Simulation summary

DFT (r2SCAN) gives a (010)-oriented Mn4BaNaAs4 surface in Cmmm, no. 65 a work function of 2.48 eV. DFT (r2SCAN) predicts that a (001)-oriented AlMoHf surface in Cmcm, no. 63 has a surface energy per unit area of 2.22 J/m². r²SCAN+rVV10 predicts that GaNbGe in Fdd2, no. 43 has a bulk modulus B of 152 GPa. r²SCAN+rVV10 gives Y2SiSe in I41/amd, no. 141 a cell volume per atom of 24.4 Å³ per atom.